WC gives W at the Ti position (WTi) in perovskite TiYO₃ (Pnma) (1 of 8 replaced) a net spin moment of the cell of 8.036 μB.

r2SCAN50 predicts that a neutral missing O atom (VO) (next to 2 Li and 2 Nb) in ordered LiTa₀.₅Nb₀.₅O₃ (Pmm2) (supercell of 40 atoms) has a calculated widest gap near the Fermi level of 3.313 eV, a calculated gap between filled and empty levels of 2.166 eV and a largest spin moment on one atom of 0.231 μB.